formula; symmetry; functional; remark; energy of mixing from La2Pd4AgGa3 and La2Pt4AgGa3 in the P-4m2 structure [meV/atom]
monoclinic La2Pd3PtAgGa3; Cm; r2SCAN; doubtful: it includes the strain energy of another functional's geometry; -4.247